We ran HSE06 on Ru on Ti's site in tetragonal SrTiO3 (space group I4/mcm) (charge 0, spin 1, about C1 symmetry, nucleus: Sr with 12 O at 2.65 to 2.87 Å, 3.39 Å from the atom with the most spin) (remark: some of the distortion may be the host's own; the isotropic part lacks core polarization) and found that its smallest-magnitude principal value of the ⁸⁷Sr hyperfine tensor is -0.21 MHz, its ⁸⁷Sr principal hyperfine coupling constant of intermediate magnitude is -0.25 MHz and its principal HFCC A(⁸⁷Sr), greatest in magnitude is -0.56 MHz.